[HSEsol] InGaAl2N4 (space group #82), (100) surface plane, 9.1 Å film: calculated band gap = 1.14 eV
[LDA] SnHfO3 (space group #148), isolated sheet, 2 layers: calculated band gap = 2.55 eV